First-principles data

[r2SCAN] SrCa4O5 [C2/m]: volume = 14.5 Å³/atom
[r2SCAN] Hf2CuSi2 [No. 12]: volume = 15.8 Å³/atom
[r²SCAN+rVV10] Sc3ZrO [No. 8] (remark: 43% if the elements aren't told apart): share of the equilibrium shape on its main form of face = 23 %
[r²SCAN+D4] ordered SiTe0.5S0.5 [No. 26]: formation energy = 0.11 eV/atom
[r²SCAN+D4] ordered GeTe0.25S0.75 [No. 2]: formation energy = -0.19 eV/atom
[r2SCAN] ZnMoN2 [No. 186]: theoretical band gap = 0.26 eV
[r²SCAN+rVV10] Ce2MgNi2 [No. 127] (remark: the magnetic order is undecided): largest atomic moment = 0.46 μB, magnetisation = 0.12 T, size of the spin polarisation at Fermi level = 32 %, lead of parallel spins over the best other order = 4 meV per magnetic atom
[r²SCAN+rVV10] ordered Cu3Ta0.5Nb0.5Te4 [No. 115]: density = 6.77 g/cm³, energy above competing phases = 0 meV/atom, cohesive energy = 4.06 eV/atom
[the study of doping limits (r²SCAN+rVV10, against HSE06's band edges)] Ag2MgSnTe4 [No. 121]: n-type doping limit below the conduction-band bottom = 0.28 eV, p-type doping limit above the valence-band top = 0.15 eV
[r2SCAN] NbMoB(151) surface [No. 63]: work function = 3.85 eV
[r2SCAN] Ni7Zn6Ge2 [No. 227]: formation energy = -0.23 eV/atom
[r2SCAN] Al5Ge [No. 65], aluminum self-interstitial (Al_i) (remark: with one Ge atom pushed out of its site, with the framework broken): binding energy of one added Al atom = -1.25 eV
[r2SCAN] PtCu2Zn(111) surface [No. 123]: work function = 4.91 eV
[HSE06 with spin-orbit coupling where it matters, at 300 K] YGaN2 [No. 33]: density-of-states mass of the electrons in HSE06 = 0.35 mₑ
[r2SCAN] ZrZn16Ge15As8P24(101) surface [No. 1]: surface energy = 0.95 J/m2
[TASK] BaSnSi3O9 [No. 188]: theoretical excess of the least direct gap over the band gap in TASK = 0.21 eV